Calculated properties

| Crystal | Symmetry | System | Functional | Remark | Calculated bandgap energy [eV] | experiment |
|---|---|---|---|---|---|---|
| Fe2Ga2S5 | P-3m1 | +1.2% uniaxial strain along [11-20] | PBEsol+DMFT | not the ground state | 0.4 | - |
| calcite calcium carbonate | R-3c, rhombohedral | at 2.5 GPa | HSE | - | 7.2 | - |
| B2 NiAl | Pm-3m | +3% shear strain between [110] and [001] | HSE | - | 0.0 | unstrained NiAl (CsCl structure, Pm-3m): band gap = 0 eV (metallic, no gap) |
| YScSi2 | Amm2, orthorhombic | - | HSE | - | 0.0 | - |
| Ag4OBrI | I4mm | - | LDA | - | 0.0 | - |
| Ti3Ta6Mo2W | Immm, orthorhombic | - | SOGGA | - | 0.0 | - |
| SrMg3S4 | P4/mmm, tetragonal | - | vdW-DF | - | 2.2 | - |
| InGa5N4As2 | P1, triclinic | - | HSE | - | 0.0 | - |
| InGaNAs | Pmn2_1, orthorhombic | - | r²SCAN | - | 0.0 | - |
| B2 ScRu | Pm-3m, cubic | - | MS0 | - | 0.0 | - |
| MgScInS4 | Imma | - | HSE | - | 1.7 | - |
| gallium niobate (GaNbO4) | I-4, tetragonal | +2% [110] uniaxial strain | LDA | - | 4.9 | - |
| ordered HgS0.5Se0.5 | I-42d, tetragonal | - | r²SCAN | - | 0.0 | - |
| cadmium diarsenide (CdAs2) | I4_122, tetragonal | -4.5% biaxial strain parallel to (110) | GGA-PBEsol | - | 0.3 | unstrained CdAs2 (I4122): band gap = 1.0 eV (approximate value, crystalline) |
| AgIn2PSe2 | I-4m2 | +0.5% biaxial strain in the (001) plane | CAM-B3LYP | - | 3.4 | - |
| wurtzite zinc selenide | - | strained +1.8% in shear between [11-20] and [1-100] | TASK | - | 2.9 | unstrained ZnSe (wurtzite, P63mc): band gap = 2.79 eV (300 K, direct) |